formula, symmetry, case, functional, remark, result
GeO₆Si₂, "C222, #21", "+2% uniaxial deformation along [100], cell otherwise fixed", DFT-PBE, doubtful, shortest Ge nearest-neighbour distance 1.766 Å; longest center-to-vertex distance in the Ge coordination polyhedron 1.766 Å
GeHfO₇Sc₂, "Cm, #8", -, DFT-r2SCAN, -, shortest Ge nearest-neighbour distance 1.722 Å; longest center-to-vertex distance in the Ge coordination polyhedron 1.796 Å
C₇GeSi₈, "Pm, #6", -, DFT-r2SCAN, -, shortest Ge nearest-neighbour distance 2.182 Å; longest center-to-vertex distance in the Ge coordination polyhedron 2.226 Å
monoclinic cobalt monogermanide, "C2/m, #12", -, DFT-PBEsol, -, shortest Ge nearest-neighbour distance 2.348 Å; longest center-to-vertex distance in the Ge coordination polyhedron 2.486 Å
Ge₅Si₉, "Cm, #8", -, DFT-PBE, -, shortest Ge nearest-neighbour distance 2.421 Å; longest center-to-vertex distance in the Ge coordination polyhedron 2.490 Å
GeN₄Si₂, "P2₁/m, #11", -, DFT-PBE, -, shortest Ge nearest-neighbour distance 1.829 Å; longest center-to-vertex distance in the Ge coordination polyhedron 1.865 Å
ordered TiSi₀.₇₅Ge₀.₂₅, "P2/m, #10", -, DFT-PBEsol, -, shortest Ge nearest-neighbour distance 2.646 Å; longest center-to-vertex distance in the Ge coordination polyhedron 2.970 Å
C₃Ge₅, "Cm, #8", -, DFT-PBEsol, -, shortest Ge nearest-neighbour distance 1.977 Å; longest center-to-vertex distance in the Ge coordination polyhedron 2.402 Å
GeO₂Pb, "Cm, #8", -, rev-vdW-DF2, -, shortest Ge nearest-neighbour distance 1.901 Å; longest center-to-vertex distance in the Ge coordination polyhedron 1.978 Å
ordered Sn₀.₇₅Ge₀.₂₅O, "C2/m, #12", -, rev-vdW-DF2, -, shortest Ge nearest-neighbour distance 1.977 Å; longest center-to-vertex distance in the Ge coordination polyhedron 1.977 Å
SnGeSi4O12, C2, -, DFT-PBEsol, -, shortest Ge nearest-neighbour distance 1.741 Å; longest center-to-vertex distance in the Ge coordination polyhedron 1.741 Å
MgGeO₃ (magnesium metagermanate), "C2/m, #12", -, DFT-PBEsol, -, shortest Ge nearest-neighbour distance 1.738 Å; longest center-to-vertex distance in the Ge coordination polyhedron 1.738 Å
Ge₂PdPt₃Si₂, "Pm, #6", -, DFT-PBEsol, -, shortest Ge nearest-neighbour distance 2.486 Å; longest center-to-vertex distance in the Ge coordination polyhedron 2.943 Å
C₅GeSi₆, "Cm, #8", -, DFT-PBE, -, shortest Ge nearest-neighbour distance 2.226 Å; longest center-to-vertex distance in the Ge coordination polyhedron 2.257 Å
ZrVSiGe, Pmm2, +1.2% biaxial strain in the (001) plane, DFT-PBEsol, doubtful, shortest Ge nearest-neighbour distance 2.670 Å
Co4GeSi3, P21, -, DFT-PBEsol, -, shortest Ge nearest-neighbour distance 2.335 Å; longest center-to-vertex distance in the Ge coordination polyhedron 2.802 Å